Computed values

* monolayer GeS on ZrN(100): r2SCAN+rVV10 (remark: the sheet didn't stay whole) unrelaxed work of adhesion 1.26 J m-2, vertical distance between the monolayer and the surface 2.81 Å, contact work function 2.23 eV, vacuum level (VL) shift due to the added sheet 1.41 eV
* In2Se3-oct on WTe2: r2SCAN+rVV10 with HSE06 band edges (remark: unreliable, as it has next to no gap) conduction band offset of In$_{2}$Se$_{3}$-oct with respect to WTe$_{2}$ -1.06 eV
* Fm-3m MgO(100) on P4/nmm BaHfN2(001): r2SCAN+rVV10 with HSE06 band edges valence band offset of MgO with respect to BaHfN$_{2}$ -1.84 eV, conduction band offset of MgO with respect to BaHfN$_{2}$ 2.71 eV
* Cmmm BiTi$_{8}$O$_{7}$(010)/Pnnm RuP$_{2}$(010) stack: r2SCAN+rVV10 with HSE06 band edges (remark: this method failed a lab check: a barrier's change between two metals on one substrate) n-type Schottky barrier -0.0790 eV, p-type Schottky barrier 1.12 eV
* V3C2 [Cmcm]: r²SCAN theoretical band gap 0.00 eV
* Hg0.6875Zn0.1875Mg0.125S0.0625Te0.9375/Zn0.375Cd0.625Te on CdTe(110): HSE06 with spin–orbit coupling conduction band offset of Zn$_{0.375}$Cd$_{0.625}$Te with respect to Hg$_{0.6875}$Zn$_{0.1875}$Mg$_{0.125}$S$_{0.0625}$Te$_{0.9375}$ 0.778 eV, valence band offset of Hg$_{0.6875}$Zn$_{0.1875}$Mg$_{0.125}$S$_{0.0625}$Te$_{0.9375}$ with respect to Zn$_{0.375}$Cd$_{0.625}$Te 0.202 eV, theoretical band gap of Hg$_{0.6875}$Zn$_{0.1875}$Mg$_{0.125}$S$_{0.0625}$Te$_{0.9375}$ 0.225 eV, theoretical band gap of Zn$_{0.375}$Cd$_{0.625}$Te 1.21 eV
* NiSi$_{2}$ on ZnS(110): r2SCAN with HSE06 band edges (remark: this method failed a lab check: a barrier's change between two contacts on one III–V crystal; this method failed a lab check: a barrier's change between two nitrides or other such compounds on Si or Ge) n-type Schottky barrier 1.70 eV, p-type Schottky barrier 1.66 eV
* Pm$\bar{3}$m ZrRu(110)/P$\bar{6}$m2 WC(10$\bar{1}$1) junction, fit 2: r2SCAN+rVV10 interface separation energy 4.56 J m-2, d$_{min}$ (film–substrate) 2.35 Å, contact potential difference 0.0561 eV